Simulation summary

We ran PBEsol with spin–orbit coupling on Mg4RuIrGe2 (P-6m2) and found that its phonon energy at 50% accumulation of the 77 K electrical resistivity is 9.6 meV.
We ran r2SCAN on ZnCu₂F₈ (#14) (at 300 kelvin) and found that its frequency at 50% cumulative lattice thermal conductivity is 41 cm⁻¹ and its frequency at 90% cumulative lattice thermal conductivity is 137 cm⁻¹.
We ran r2SCAN on the Te 3d core level of HgCd7Te8 (F-43m) (reference: NiTe2, in space group 164) and found that its BE relative to the VBM is 572.07 eV, its core-electron binding energy shift (ΔCEBE) is -0.55 eV, its initial-state CLS is -1.41 eV and its core-hole screening contribution to the binding energy shift is 0.85 eV.
When Cr₂CaSe₄ (#10) (at 300 kelvin) is calculated with r2SCAN, the 50% quantile of the κL-weighted phonon frequency distribution for a 100 nm grain size is 85 cm⁻¹ and the 90% quantile of the κL-weighted phonon frequency distribution for a 100 nm grain size is 169 cm⁻¹.
When electrons in In5GaF8 (I-4) is calculated with HSE06 with spin–orbit coupling, the (PF/τ)_max (300 K) is 11 ×10¹⁰ W/(m K² s), the (PF/τ)_max (600 K) is 25 ×10¹⁰ W/(m K² s) and the (PF/τ)_max (900 K) is 30 ×10¹⁰ W/(m K² s).
When AgTlS (#62) is calculated with r2SCAN with spin–orbit coupling (remark: The undoped crystal's own electrons and holes change the coefficient by 10 μV/K or more up to 10¹⁸ per cm³ at 600 K and up to 10¹⁹ at 900 K, and the second set's often at heavier doping and lower temperature too. Those values, of which some even have their sign reversed, hang on the gap, and on giving electrons and holes the same relaxation time. r2SCAN usually makes a gap too narrow. HSE06 gives these bands a gap of 0.98 eV), the 300 K thermoelectric power (TEP) without doping is -299 μV/K, the 600 K thermoelectric power (TEP) without doping is -143 μV/K and the 900 K thermoelectric power (TEP) without doping is -86 μV/K.
When NbMnBa₂O₆ (#15) is calculated with r2SCAN+U, the rms displacement of Nb along the a axis at 298 K is 0.056 Å, the square root of the b-axis mean-square displacement of Nb at 298 K is 0.055 Å, the rms vibrational amplitude of niobium in the c direction at 298 K is 0.056 Å, the rms displacement of O along the a axis at 298 K is 0.081 Å, the square root of the b-axis mean-square displacement of O at 298 K is 0.082 Å and the rms vibrational amplitude of oxygen in the c direction at 298 K is 0.080 Å.
When n-type carriers in CuAu-I In₀.₅Al₀.₅As is calculated with r2SCAN with spin–orbit coupling, the peak τ-scaled power factor σS²/τ at 300 K under the constraint abs(S) ≥ 100 μV K⁻¹ is 1.2 ×10¹⁰ W/(m K² s) and the peak τ-scaled power factor σS²/τ at 600 K under the constraint abs(S) ≥ 100 μV K⁻¹ is 4.0 ×10¹⁰ W/(m K² s).